First-principles data

Formula, Case, Functional, Result
"HfO2 in the tetragonal P42/nmc structure with Y replacing 6.25% of the cations, charge-balanced by vacancies on 1.56% of the O sites", "film constrained in plane to the (001) net of the polar phase, biaxially strained by -1%, own lowest-energy orientation, alloy modeled by one Hf30Y2O63 SQS", r2SCAN+rVV10, mean Born dynamical charge of Y 3.97 e; mean Born dynamical charge of Hf 5.24 e; mean Born dynamical charge of O -2.62 e
tetragonal (P42/nmc) Hf0.5Zr0.5O2 with Y on 6.25% of the cation sites and Ta on 6.25% of the cation sites, "stress-free, one quasi-random Hf14Zr14Y2Ta2O64 cell", r2SCAN+rVV10, mean Born dynamical charge of Y 4.01 e; mean Born dynamical charge of Hf 5.31 e; mean Born dynamical charge of Zr 5.41 e; mean Born dynamical charge of Ta 6.12 e; mean Born dynamical charge of O -2.66 e
"tetragonal ZrO2:Y,Ta (P42/nmc, 12.5% Y and 12.5% Ta relative to all cations)", "0 GPa, Zr24Y4Ta4O64 quasirandom supercell, single configuration", r2SCAN+rVV10, mean Born dynamical charge of Y 4.04 e; mean Born dynamical charge of Zr 5.45 e; mean Born dynamical charge of Ta 6.04 e; mean Born dynamical charge of O -2.67 e
"vacancy-compensated Y-doped Pca2₁ Hf0.5Zr0.5O2, Y on 6.25% of cation sites and vacancies on 1.56% of O sites", "(111) film, equibiaxial strain +1%, one SQS realization, cell contents Hf15Zr15Y2O63", r2SCAN+rVV10, mean Born dynamical charge of Y 3.96 e; mean Born dynamical charge of Hf 5.21 e; mean Born dynamical charge of Zr 5.29 e; mean Born dynamical charge of O -2.63 e
monoclinic P21/c ZrO2 with 12.5% cation-site Y doping and 3.12% of O sites vacant for charge compensation, "film constrained in plane to the (001) net of the polar phase, biaxially strained by +2%, own lowest-energy orientation, alloy modeled by one Zr28Y4O62 SQS", r2SCAN+rVV10, mean Born dynamical charge of Y 3.94 e; mean Born dynamical charge of Zr 5.22 e; mean Born dynamical charge of O -2.61 e
"ZrO2 (polar orthorhombic, No. 29) doped with Y on 6.25% of cation sites and F on 3.12% of anion sites", "0 GPa, Zr30Y2O62F2 quasirandom supercell, single configuration", r2SCAN+rVV10, mean Born dynamical charge of Y 3.99 e; mean Born dynamical charge of Zr 5.34 e; mean Born dynamical charge of O -2.66 e; mean Born dynamical charge of F -1.55 e
HfO2 with the monoclinic P21/c structure and dual cation substitution by Y (6.25%) and Nb (6.25%), "0 GPa, Hf28Y2Nb2O64 quasirandom supercell, single configuration", r2SCAN+rVV10, mean Born dynamical charge of Y 3.96 e; mean Born dynamical charge of Hf 5.16 e; mean Born dynamical charge of Nb 6.18 e; mean Born dynamical charge of O -2.58 e
"yttrium and scandium co-doped monoclinic HfO2 (P21/c) on 6.25% and 6.25% of cation sites respectively, with 3.12% of O sites vacant for charge compensation", "0 GPa, Hf28Y2Sc2O62 quasirandom supercell, single configuration", r2SCAN+rVV10, mean Born dynamical charge of Y 3.92 e; mean Born dynamical charge of Hf 5.07 e; mean Born dynamical charge of Sc 3.84 e; mean Born dynamical charge of O -2.54 e